With DD-r2SCAN, we obtain for Mg_Zr–v_O in monoclinic zirconium(IV) oxide [P21/c, monoclinic] (in its lowest form at each charge) (remark: a doubtful electronic state; its two charges lie on unlike sites or axes; not checked against measurements) a transition level above valence band (-1/-2) of 5.39 eV, a pressure coefficient of the transition level's height above the valence band (-1/-2) of 5 meV/GPa and a pressure coefficient of the transition level's depth below the conduction band (-1/-2) of -3 meV/GPa. With DD-RSH-CAM, we obtain for a Mo_i center in zinc-blende boron monophosphide [F-43m, cubic] (remark: a lower state may be missing; less sure for a partly filled d or f shell; this method missed its lab check) a transition level above valence band (+1/0) of 0.71 eV and a transition level below conduction band (+1/0) of 1.24 eV. With r2SCAN meta-GGA, we obtain for a N_Ge center in diamond-cubic germanium [Fd-3m, cubic] (in its lowest form at each charge) a transition level above valence band (0/-1) of 0.25 eV, a pressure coefficient of the transition level's height above the valence band (0/-1) of 19 meV/GPa and a pressure coefficient of the transition level's depth below the conduction band (0/-1) of 27 meV/GPa. Calculations on Re_Mo point defect in 1L Janus MoSSe (2H), free-standing with r2SCAN+rVV10 with spin–orbit coupling (remark: such values missed their lab check) yield a transition level above valence band (+1/0) of 1.09 eV, a transition level below conduction band (+1/0) of 0.50 eV, a transition level relative to the vacuum level (+1/0) of -4.72 eV, a transition level above valence band (0/-1) of 1.87 eV, a transition level below conduction band (0/-1) of -0.27 eV and a transition level relative to the vacuum level (0/-1) of -3.95 eV.